Simulation summary

Q: What does r²SCAN give for CuGaPt [P3m1, no. 156]?
A: The D(E_F) is 0.26 per eV per atom.

Task: estimate the r²SCAN result for As₂BiCs₃O₈ [P3̄m1, no. 164].
Answer: number of electrons in occupied 5p states per Cs atom 5.9, centre of gravity of the occupied Cs 5p states with respect to the top of the valence band -6.70 eV, number of electrons in occupied 6s states per Bi atom 1.8, centre of gravity of the occupied Bi 6s states with respect to the top of the valence band -7.74 eV, number of electrons in occupied 6p states per Bi atom 1.2 and centre of gravity of the occupied Bi 6p states with respect to the top of the valence band -4.70 eV

Task: estimate the r²SCAN result for GaMo₅Ta₆ [Immm, no. 71].
Answer: calculated band gap including spin-orbit coupling 0.00 eV

Q: What does r²SCAN+U give for Ba₂Cu₃FO₆Y [Pmmm, no. 47]?
A: The electric field gradient V_zz at Ba is 13.0 ×10²¹ V/m², the asymmetry parameter of the electric field gradient at Ba is 0.07, the magnitude of the Ba quadrupole coupling constant is 73.9 MHz, the highest nuclear quadrupole resonance frequency of barium is 37.0 MHz, the electric field gradient V_zz at Y is 2.16 ×10²¹ V/m² and the asymmetry parameter of the electric field gradient at Y is 0.33.

Task: estimate the HSE result for C₁₀H₁₀Br₄MnN₂ [C2/c, no. 15].
Answer: calculated E_g^dir 1.83 eV

Q: What does r²SCAN give for BrK₃Mo₂O₇ [P6₃/mmc, no. 194]?
A: The hole effective mass in the ab plane is 17 m₀.

Q: What does r²SCAN give for YCu9In2 [R-3m]?
A: The interband contribution to ε_2 at 3 eV is 9.5 and the interband contribution to ε_2 at 5 eV is 6.8.

Task: estimate the r²SCAN result for AgAl₂Ga [C2/c, no. 15].
Answer: reflectance at a wavelength of 450 nm 79 %, reflectance at a wavelength of 550 nm 78 %, reflectance at a wavelength of 633 nm 79 % and reflectance at a wavelength of 650 nm 79 %

Q: What does r²SCAN give for MoS₆Ta₃ [P6₃22, no. 182]?
A: The cell volume per atom is 18 Å³/atom.

Q: What does r²SCAN give for CaCuS₃Sr [Cmcm, no. 63]?
A: The Sr 4d PDOS at E_F (states/eV/Sr atom) is 0.055, the Ca 3d PDOS at E_F (states/eV/Ca atom) is 0.063, the Cu 3d PDOS at E_F (states/eV/Cu atom) is 0.69 and the S 3p PDOS at E_F (states/eV/S atom) is 0.48.

Task: estimate the r²SCAN+U shifted to the HSE06 gap result for Bi₂CrO₆Zn [Cm, no. 8].
Answer: calculated E_onset − E_g 0.06 eV, energy at which direct absorption first reaches 10 per micrometre 3.00 eV, α at 589 nm (direct transitions only) 0.00 per μm and ideal solar cell efficiency for a 0.5 μm thick absorber with direct absorption only 10.0 %

Q: What does r²SCAN give for BaLaRuIn2 [P4/mmm]?
A: The NN La–Ru separation is 2.59 Å, the NN Ru–In separation is 2.70 Å and the NN Ba–In separation is 3.74 Å.

Q: What does r²SCAN+rVV10 give for C13H17NO2Se [P-1]?
A: The electron effective mass for density of states calculations is 5.8 m₀, the conduction-band effective DOS at room temperature is 3.5e+20 cm⁻³, the energy separation to the next conduction band is 0.09 eV, the valence-band hole effective mass is 11 m₀, the m*_DOS,h is 6.8 m₀ and the N_v at room temperature is 4.4e+20 cm⁻³.

Task: estimate the r²SCAN result for O₄SrTe [Pbcn, no. 60].
Answer: m_e*[001] 0.50 m₀, electron m* (∥ b) 0.54 m₀ and electron effective mass m_e* along the a direction 0.72 m₀

Q: What does r²SCAN+rVV10 give for Cs₃HoPr₂Se₆ [C2/m, no. 12]?
A: The electron effective mass for density of states calculations is 1.2 m₀, the conduction-band effective DOS at room temperature is 3.3e+19 cm⁻³, the energy separation to the next conduction band is 0.45 eV, the valence-band hole effective mass is 0.83 m₀, the m*_DOS,h is 1.5 m₀ and the N_v at room temperature is 4.7e+19 cm⁻³.

Q: What does r²SCAN+rVV10 shifted to the HSE06 gap give for C₁₂H₂₄N₃O₁₂Tb [R3, no. 146]?
A: The zero-frequency electronic refractive index is 1.62, the ε_inf is 2.61, the 589 nm refractive index is 1.63, the zero-frequency electronic birefringence Δn(0) is 0.041, the birefringence Δn at 589 nm is 0.041 and the Abbe number V_d is 57.